Calculated properties

Sc₄SbS₃ in P6₃/mmc, (101̄6) face by r2SCAN meta-GGA => work function 3.56 eV
Ti₄Re₃Al in Pmmm by r2SCAN meta-GGA => formation energy -0.49 eV/atom
Ag₂Ga₂Te₃Se in C2 by r2SCAN+rVV10 => density 5.92 g/cm³, energy above competing phases 9 meV/atom, cohesive energy 3.17 eV/atom
Mg₂InAsN₄ in Pmn2₁ by HSE06 hybrid DFT => computed band gap 3.03 eV
Ga₂AlN₃ in Cmc2₁, bands: hse06, direction: fastest, kelvin: 300, field: 300, length: 50 by ensemble Monte Carlo (on r2SCAN's valleys corrected by HSE06) => mean velocity of electrons over their first 50 nm at 300 kV/cm 3.06 10⁷ cm/s, electron mobility along the field by Monte Carlo 1400 cm²/(V s)
CaZn₇O₈ in P3m1 by r2SCAN with the gap of HSE06, with independent particles => film's extinction coefficient k at 532 nm 0.00, film's refractive index n at 532 nm 2.03
Tm2MgGe2 in P4/mbm, (301) surface by r2SCAN meta-GGA => work function 3.71 eV
ScNiSi in Pnma by r2SCAN meta-GGA => density 4.95 g/cm³, energy above competing phases -46 meV/atom, cohesive energy 5.35 eV/atom, states at Fermi level 0.43 per eV per atom